Simulation summary

Nb14WRh (Cmmm, No. 65), neutral W-on-Nb antisite (WNb) (site 4 of 6), 32-atom supercell, referenced to the pure elements / LDA (remark: doubtful: it includes the strain energy of another functional's geometry) / formation energy 0.32 eV
Ti2SnN (P63/mmc), neutral N vacancy, 32-atom cell, from the pure elements / HSE06 (remark: doubtful: it includes the strain energy of another functional's geometry) / formation energy 3.91 eV
Mg2Zn4S3Se3 (Pm, No. 6), neutral vacancy on the Se sublattice (VSe) (site 2 of 3), 24-atom supercell, referenced to the pure elements / HSE06 / formation energy 4.04 eV
Ti6BP2 (P-62m), neutral Ti vacancy (12-fold site), 27-atom cell, from the pure elements / HSE06 (remark: doubtful: it includes the strain energy of another functional's geometry) / formation energy 3.98 eV
YCuSi (P4/nmm, No. 129), neutral vacancy on the Cu sublattice (VCu), 24-atom supercell, referenced to the pure elements / optPBE-vdW (remark: doubtful: it includes the strain energy of another functional's geometry) / formation energy 0.93 eV
Nb3N2 (R-3c), neutral Nb vacancy, 40-atom cell, Nb-rich / HSE06 (remark: doubtful: it includes the strain energy of another functional's geometry) / formation energy 2.47 eV
Mg5Pt6Ni (Immm, No. 71), neutral Ni-on-Mg antisite (NiMg) (site 1 of 3), 36-atom supercell, referenced to the pure elements / PBEsol / formation energy 1.56 eV
Sc8InS4 (I4/m, No. 87), neutral Sc self-interstitial (Sc_i), 26-atom supercell, referenced to the pure elements / HSE06 (remark: doubtful: it includes the strain energy of another functional's geometry) / formation energy 3.35 eV